DFT results

When the reaction O-H* + Y(MeCp)3 → O-Y(MeCp)2* + MeCpH (Y(MeCp)3 = tris(methylcyclopentadienyl)yttrium) on amorphous SiO2 with 4.1×10¹⁴ OH/cm² (1.45 nm² periodic slab, gas held at 10 Pa) is calculated with transition-state theory on ωB97M-V//r2SCAN+rVV10 (remark: r2SCAN+rVV10 missed its lab check on sticking probabilities; one patch of a glass that a learned potential made; the slab has a lower form), the Arrhenius activation energy of the reaction from the adsorbed state at 250 °C is 0.68 eV, the common logarithm of the forward reaction rate coefficient (per second, from the adsorbed state) at 250 °C is 6.3, the log10(k_−1/s⁻¹) for the reverse step at 250 °C is 3.5 and the log10 of the reaction probability per surface collision at 250 °C is -0.1.

We ran r2SCAN+rVV10 on H2 adsorbed on a full inhibitor layer of trimethylamine (bound by NMe3 → C3H8N* + ½ H2; 3.4 per nm²) on bare W(110) (1.48 nm² cell) and found that its shift in the slab cell's dipole moment caused by adsorption (positive end towards vacuum counted as positive) is 0.02 e Å, its ΔWF upon adsorption is -0.02 eV and its vibrational zero-point term in the adsorption energy is 0.04 eV.

When the reaction MoO2Cl2 → MoO2Cl* + Cl* at a full inhibitor layer of butanethiol (bound by BuSH + F* → C4H9S* + HF; 4.2 per nm²), less one molecule per cell, on non-crystalline HfO2 with an areal fluorine density of 6.7 atoms nm⁻² (1.19 nm² periodic slab model) is calculated with ωB97M-V//r2SCAN+rVV10 (remark: not checked against measurements; one patch of a glass that a learned potential made; other bonds change too; the slab has a lower form), the E(adsorbed products) − E(separated reactants) is -1.10 eV.

When (1,3-cyclohexadiene)(p-cymene)ruthenium adsorbed on O-terminated TiN(111) with 1 ML O on the sites of the next N layer and H on 1/3 of the O atoms (0.93 nm² periodic slab model) is calculated with transition-state theory on r2SCAN+rVV10 (remark: not checked against measurements; crowded by its periodic images), the Arrhenius activation energy of molecular desorption at 250 °C is 1.24 eV, the log10 of the desorption prefactor of the molecularly adsorbed species in s⁻¹ at 250 °C is 18.4, the log10[k_des,mol (s⁻¹)] at 150 °C is 3.6, the log10[k_des,mol (s⁻¹)] at 250 °C is 6.4, the log10[k_des,mol (s⁻¹)] at 350 °C is 8.3 and the log10[k_des,mol (s⁻¹)] at 450 °C is 9.7.